Calculated properties

product complex (PC) for the ligand exchange TaF5(g) + AlI3(g) → TaF4I(g) + AlFI2(g), singlet / ωB97M-V//ωB97X-D3(BJ) (remark: not checked against measurements) / ΔH(298 K) relative to separated reactants: -121.5 kJ mol⁻¹
the reactant complex of the gas-phase protolysis NbCl5 + CH3OH → Nb(CH3O)Cl4 + HCl, singlet / r²SCAN-D4//ωB97X-D3(BJ) (remark: not checked against measurements) / ΔH(298 K) relative to separated reactants: -76.2 kJ mol⁻¹
product complex (PC) of MoCl5(g) + SiH(NH2)3(g) → MoHCl4(g) + SiCl(NH2)3(g), doublet; second reactant: a molecular model of a hydride on nitride; surface modeled: silicon nitride / PW6B95-D3(BJ)//ωB97X-D3(BJ) (remark: not checked against measurements) / ΔH(298 K) relative to separated reactants: -139.2 kJ mol⁻¹
the reactant complex of the gas-phase reaction Ru(chd)(CO)2 + B(OH)(OSiH3)2 → RuH(OB(OSiH3)2)(chd)(CO)2, singlet; second reactant: a molecular model of boron's hydroxyl; surface modeled: silica; chd: 1,3-cyclohexadiene / r²SCAN-D4//ωB97X-D3(BJ) (remark: not checked against measurements) / ΔH(298 K) relative to separated reactants: -60.8 kJ mol⁻¹
precursor complex in the gas-phase ligand metathesis of InF3 with Si2H6 giving InHF2 and SiH3SiH2F, singlet / PBE0-D3(BJ)//ωB97X-D3(BJ) (remark: not checked against measurements) / ΔH(298 K) relative to separated reactants: -38.1 kJ mol⁻¹
the product complex of the gas-phase ligand exchange Nb((CH3)3CN)(N(CH3)2)3 + AlH3 → NbH((CH3)3CN)(N(CH3)2)2 + AlH2(N(CH3)2), singlet / PW6B95-D3(BJ)//ωB97X-D3(BJ) (remark: not checked against measurements) / ΔH(298 K) relative to separated reactants: -188.1 kJ mol⁻¹
intermediate complex in the ligand exchange MoO2I2 + Al(CH3)2Cl → MoO2ClI + Al(CH3)2I in the gas phase, singlet, with both the old and the new bonds / r²SCAN-D4//ωB97X-D3(BJ) (remark: not checked against measurements) / ΔH(298 K) relative to separated reactants: -30.7 kJ mol⁻¹
gas-phase intermediate on the protolysis route from MoO2Br2 + N2H4 to MoO2(NH2NH)Br + HBr, singlet, whose only reacting bonds are the old H-N and the new Mo-N / PW6B95-D3(BJ)//ωB97X-D3(BJ) (remark: not checked against measurements) / ΔH(298 K) relative to separated reactants: 10.1 kJ mol⁻¹
intermediate complex in the gas-phase insertion reaction of MoO2Br2 with SiH2 forming MoO2(SiH2Br)Br, singlet, with both the old and the new bonds / r²SCAN-D4//ωB97X-D3(BJ) (remark: not checked against measurements) / ΔH(298 K) relative to separated reactants: -195.5 kJ mol⁻¹
precursor complex in the gas-phase ligand metathesis of MoO2F2 with Al(CH3)3 giving MoO2(CH3)F and Al(CH3)2F, singlet / r²SCAN-D4//ωB97X-D3(BJ) (remark: not checked against measurements) / ΔH(298 K) relative to separated reactants: -62.5 kJ mol⁻¹
product complex of the gas-phase protolysis Rh(Me-amd)(CO)2 + HI → RhI(CO)2 + HMe-amd, singlet; HMe-amd: N,N'-dimethylacetamidine, Me-amd: N,N'-dimethylacetamidinate / ωB97M-V//ωB97X-D3(BJ) (remark: not checked against measurements) / ΔH(298 K) relative to separated reactants: -167.0 kJ mol⁻¹
an intermediate of the gas-phase oxidative addition Ru(C2H5)Cp(CO) + H2 → RuH2(C2H5)Cp(CO), singlet, with both the old and the new bonds / ωB97M-V//ωB97X-D3(BJ) (remark: not checked against measurements) / ΔH(298 K) relative to separated reactants: -37.7 kJ mol⁻¹